formula	system	method	remark	result
HfO2 (Pca2₁)	coherent with the (001) plane of the polar phase at +1% biaxial strain, in its own most stable orientation	r²SCAN+rVV10	-	average AIM (Bader) charge of Hf 2.73 e; average AIM (Bader) charge of O -1.37 e
monoclinic Hf0.5Zr0.5O2 (P21/c)	εxx = εyy = -3% referred to the polar phase's (101) plane, this phase's own lowest-energy orientation, one SQS realization, Hf16Zr16O64	r²SCAN+rVV10	the monoclinic phase is strongly distorted	average AIM (Bader) charge of Hf 2.73 e; average AIM (Bader) charge of Zr 2.69 e; average AIM (Bader) charge of O -1.35 e